First-principles data

| Formula | Space group | System | Theory | Remark | Result |
|---|---|---|---|---|---|
| ZrVSe₄ | P2₁, No. 4 | (100) slab, t_film = 11.1 Å | r2SCAN | doubtful: the cells may differ in a second way, such as a distortion that only some of them made, so their differences needn't come from the stated change | electronic DOS in a window of about ±0.2 eV centered on the Fermi energy 0.416 states/eV per atom; spin polarization ratio near the Fermi energy 61.94 %; maximum local spin moment 1.398 Bohr magnetons |
| PtSeTe | C2/m | (010) surface, 8.0 Å film | PBEsol | - | electronic DOS in a window of about ±0.2 eV centered on the Fermi energy 0.626 states/eV per atom |
| YCu4 | I4/mmm | - | r2SCAN+D3(BJ)-ATM | - | electronic DOS in a window of about ±0.2 eV centered on the Fermi energy 0.417 states/eV per atom |
| Mo₃Cr₄ | I4/mmm, No. 139 | (110) slab, t_film = 6.3 Å | PBEsol | - | electronic DOS in a window of about ±0.2 eV centered on the Fermi energy 0.988 states/eV per atom |
| Zr₂CoNiSb₂ | I-42d, No. 122 | (110) slab, t_film = 6.4 Å | r2SCAN+rVV10 | - | electronic DOS in a window of about ±0.2 eV centered on the Fermi energy 0.486 states/eV per atom |
| TlSe-type InGaSe2 | I4/mcm | (100) surface, 12.1 Å film | r2SCAN | - | electronic DOS in a window of about ±0.2 eV centered on the Fermi energy 0.165 states/eV per atom |
| Sr₃AuIn₃Ge₂ | P-62m, No. 189 | (10-10) slab, t_film = 19.6 Å | r2SCAN+SOC | - | electronic DOS in a window of about ±0.2 eV centered on the Fermi energy 0.324 states/eV per atom |
| Y₅TeSe₅ | C2/m, No. 12 | (010) slab, t_film = 8.6 Å | HSE06 | - | electronic DOS in a window of about ±0.2 eV centered on the Fermi energy 0.293 states/eV per atom |
| Zr₃Ta₂C₅ | C2/m, No. 12 | (100) slab, t_film = 4.7 Å | r2SCAN+SOC | - | electronic DOS in a window of about ±0.2 eV centered on the Fermi energy 0.895 states/eV per atom |
| MnBiO₄ | Cmmm, No. 65 | - | HSE06 | - | electronic DOS in a window of about ±0.2 eV centered on the Fermi energy 0.126 states/eV per atom; spin polarization ratio near the Fermi energy 23.17 %; maximum local spin moment 3.304 Bohr magnetons |
| MgZr₂In | I4/mmm, No. 139 | - | r2SCAN+SOC | - | electronic DOS in a window of about ±0.2 eV centered on the Fermi energy 0.853 states/eV per atom; average Fermi velocity 3.845 10⁵ m/s |
| SrMgCu2Zn2 | P-3m1 | (11-20) surface, 4.3 Å film | PBEsol | doubtful | electronic DOS in a window of about ±0.2 eV centered on the Fermi energy 0.656 states/eV per atom |
| Nb2WMo6 | C2/m | (100) surface, 6.1 Å film | PBEsol | - | electronic DOS in a window of about ±0.2 eV centered on the Fermi energy 1.071 states/eV per atom |
| Sr₆MgAg | - | (100) slab, film thickness ca. 9 Å, Miller indices {110} in the underlying tetragonal lattice, Zn substitution at the outermost Mg positions | PBEsol | - | electronic DOS in a window of about ±0.2 eV centered on the Fermi energy 1.122 states/eV per atom |
| ZrNi2Ga | - | (110) film, about 8 Å thick | AM05 | - | electronic DOS in a window of about ±0.2 eV centered on the Fermi energy 0.598 states/eV per atom |
| YAgCuIn | F-43m, No. 216 | - | PBEsol | - | electronic DOS in a window of about ±0.2 eV centered on the Fermi energy 0.347 states/eV per atom; average Fermi velocity 7.002 10⁵ m/s; isotropic shear modulus μ (Hill approximation) 32.17 GPa; isotropic Young's modulus in the Voigt–Reuss–Hill (VRH) scheme 86.58 GPa; second-order elastic constant C11 121.1 GPa; second-order elastic constant C12 79.57 GPa |
| MgHf₂Zr | P4mm, No. 99 | (110) slab, t_film = 8.8 Å | SCAN+rVV10 | - | electronic DOS in a window of about ±0.2 eV centered on the Fermi energy 0.983 states/eV per atom |
| RhZn2Ga | P21/m | (010) surface, 4.1 Å film | PBEsol | - | electronic DOS in a window of about ±0.2 eV centered on the Fermi energy 0.690 states/eV per atom |
| MgZr₆Bi₂ | P-62m, No. 189 | - | HSE06 | - | electronic DOS in a window of about ±0.2 eV centered on the Fermi energy 0.482 states/eV per atom |
| Rb₂LaOsO₆ | Fm-3m, No. 225 | (110) slab, t_film = 9.0 Å | PBEsol | - | electronic DOS in a window of about ±0.2 eV centered on the Fermi energy 0.406 states/eV per atom |
| MoRu2Al | P4/mmm | (110) surface, 8.4 Å film | r2SCAN | - | electronic DOS in a window of about ±0.2 eV centered on the Fermi energy 0.740 states/eV per atom |
| ScSbSe | - | (110) film, about 11 Å thick (on the ordered crystal's own axes), with In for the outermost Sc | r2SCAN | - | electronic DOS in a window of about ±0.2 eV centered on the Fermi energy 0.449 states/eV per atom |
| tetragonal U₃Si | - | (101) slab, t_film = 9.7 Å | HSE06 | - | electronic DOS in a window of about ±0.2 eV centered on the Fermi energy 1.009 states/eV per atom |
| Pd₅Se | C2/m, No. 12 | (100) slab, t_film = 15.4 Å | LDA | - | electronic DOS in a window of about ±0.2 eV centered on the Fermi energy 0.987 states/eV per atom |
| Nb4Pt | C2/m | (100) surface, 19.9 Å film | SOGGA | - | electronic DOS in a window of about ±0.2 eV centered on the Fermi energy 0.987 states/eV per atom |
| ScMnSi | P4/nmm | (100) surface, 9.4 Å film | PBEsol | - | electronic DOS in a window of about ±0.2 eV centered on the Fermi energy 0.936 states/eV per atom; spin polarization ratio near the Fermi energy -17.51 %; maximum local spin moment 2.537 Bohr magnetons |
| MoCu₄ | I4/mmm, No. 139 | - | HSE06 | - | electronic DOS in a window of about ±0.2 eV centered on the Fermi energy 0.306 states/eV per atom |
| V₂W₅ | - | (001) slab, ≈14-Å-thick layer, film plane {310} in the underlying cubic frame, outermost W exchanged for Mo | r2SCAN | - | electronic DOS in a window of about ±0.2 eV centered on the Fermi energy 0.578 states/eV per atom |
| PdAuAg | C2 | (100) surface, 6.9 Å film | BEEF-vdW | - | electronic DOS in a window of about ±0.2 eV centered on the Fermi energy 0.406 states/eV per atom |
| Ag₅Se | P-62m, No. 189 | (10-10) slab, t_film = 8.7 Å | HISS | doubtful | electronic DOS in a window of about ±0.2 eV centered on the Fermi energy 0.195 states/eV per atom |
| Ta₃W₂C₅ | Immm, No. 71 | - | PBEsol | - | electronic DOS in a window of about ±0.2 eV centered on the Fermi energy 0.364 states/eV per atom |
| Ba2CaTaO6 | C2/m | (010) surface, 8.9 Å film | HISS | - | electronic DOS in a window of about ±0.2 eV centered on the Fermi energy 0.439 states/eV per atom |